r2SCAN+rVV10 predicts that one V atom on a substrate-free 1T-TiS$_2$ single layer with an isolated S vacancy in the upper atomic plane of S (adsorption from the upper side, 47 sheet atoms per supercell) has an adatom-side work function of 5.22 eV.
ωB97M-V//ωB97X-D3(BJ) gives the gas-phase dissociation MnCp(CO)(N2)⁺ → MnCp(N2) + CO⁺ (remark: not checked against measurements; a ground state's spin is unsure) a 0 K dissociation energy of 9.13 eV.